First-principles data

Calculations on Ba5Bi2OS in #123 with r²SCAN with spin–orbit coupling yield a r²SCAN energy gap with spin-orbit interaction of 0.28 eV.
With r²SCAN with spin–orbit coupling, we obtain for C13H13O5PW in P-1 a r²SCAN energy gap with spin-orbit interaction of 3.04 eV.
With r²SCAN with spin–orbit coupling, we obtain for CaAg2Se2 in #164 a r²SCAN energy gap with spin-orbit interaction of 0.95 eV.
Calculations on Ag2BiInS4 in #31 with r²SCAN with spin–orbit coupling yield a r²SCAN energy gap with spin-orbit interaction of 1.11 eV.
Calculations on Na4HgP2 in #166 with r²SCAN with spin–orbit coupling yield a r²SCAN energy gap with spin-orbit interaction of 1.16 eV.
Calculations on Ca4SiP4 in #218 with r²SCAN with spin–orbit coupling yield a r²SCAN energy gap with spin-orbit interaction of 1.49 eV.
Calculations on PoCl3F in #12 with r²SCAN with spin–orbit coupling yield a r²SCAN energy gap with spin-orbit interaction of 2.51 eV.
Calculations on Ba2SrZr2O7 in #139 with r²SCAN with spin–orbit coupling yield a r²SCAN energy gap with spin-orbit interaction of 3.81 eV.